DFT-r2SCAN gives Sr3CaPd (space group C2/m) an unscreened plasma frequency of 2.17 eV, a v_F,rms of 3.37 ×10⁵ m/s, a ρ_0λ product of 38.5 ×10⁻¹⁶ Ω m², a plasma frequency along the direction where it is lowest of 1.82 eV, a maximum plasma frequency of 2.37 eV and a figure of merit ρλ along the optimal transport axis of 32.8 ×10⁻¹⁶ Ω m².

DFT-r2SCAN predicts that PuO3 (space group Pm-3m) has a net magnetic moment μ of 0.50 μB/atom.

r²SCAN+rVV10 predicts that Y2Se2S (space group Immm) has a hole mass along the a-axis of 0.25 m0, a hole effective mass along the b axis of 0.77 m0 and an effective hole mass along the crystallographic c axis of 1.3 m0.

r²SCAN+rVV10 predicts that FrCaBiCl6 (space group P312) has an average electron effective mass of 1.50 m0.

DFT-r2SCAN gives MgTi3Pt4 (space group Pmma) a N(E_F) including spin-orbit coupling of 0.56 per eV per atom and a spin-orbit-corrected cohesive energy E_coh of 5.46 eV per atom.

DFT-r2SCAN predicts that Sr2Ag6ZnIn (space group C2/m) has an imaginary part of the interband dielectric function at 3 eV of 2.9 and an imaginary part of the interband dielectric function at 5 eV of 3.6.

DFT-r2SCAN gives Ta4W3Fe (space group Pmmm) an elastic tensor component C11 of 391 GPa, an elastic tensor component C12 of 162 GPa, an elastic tensor component C13 of 166 GPa, an elastic tensor component C22 of 378 GPa, an elastic tensor component C23 of 187 GPa and an elastic tensor component C33 of 374 GPa.

DFT-r2SCAN gives CoAgAl2 (space group P4/mmm) a net magnetic moment μ of 0.00 μB/atom.

DFT-r2SCAN predicts that MgPtAg2 (space group P4/mmm) has a CIELAB lightness of 81, a CIELAB a* (+ red, − green) of 7, a CIELAB yellow-blue coordinate b* of 4 and a chroma (C*_ab) of 8.

DFT-r2SCAN gives Au9Ga2Bi (space group P6/mmm) a CIELAB lightness of 87, a CIELAB a* (+ red, − green) of 2, a CIELAB yellow-blue coordinate b* of 5 and a chroma (C*_ab) of 5.

DFT-r2SCAN predicts that BaPrSn2S6 (space group Pmc2_1) has a barium 5p occupation number per atom of 6.0, a centre of gravity of the occupied Ba 5p states with respect to the top of the valence band of -12.48 eV, a praseodymium 5d occupation number per atom of 1.8, a tin 5s occupation number per atom of 1.4, a centre of gravity of the occupied Sn 5s states with respect to the top of the valence band of -7.18 eV and a tin 5p occupation number per atom of 1.9.

DFT-r2SCAN predicts that Sc5Ru4In (space group P4/mmm) has an E_form of -0.61 eV per atom.

DFT-r2SCAN predicts that Sc3MgPd4 (space group I4/mmm) has an elastic tensor component C11 of 175 GPa, an elastic tensor component C12 of 73.7 GPa, an elastic tensor component C13 of 95.6 GPa, an elastic tensor component C33 of 154 GPa, an elastic tensor component C44 of 45.5 GPa and an elastic tensor component C66 of 31.2 GPa.

DFT-HSE06 predicts that Ca2Ti6O11N2 (space group Cm) has a calculated direct gap E_g^dir of 3.90 eV and a calculated E_gap with SO coupling of 3.59 eV.

DFT-r2SCAN predicts that Ca4RhN (space group C2/c) has an unscreened Drude plasma energy of 2.49 eV, a minimum Drude plasma frequency over polarization directions of 1.92 eV, a lowest plasmon energy ħω_pl of 9.90 eV, a quasi-static Q_LSPR (−ε_1/ε_2) at 633 nm of 0.03, a solar-weighted absorptance of an optically thick sample of 57 % and a VLT (10 nm film) of 51 %.

DFT-r2SCAN predicts that Ca5RhPd4 (space group P4/mmm) has a bulk modulus of 64 GPa.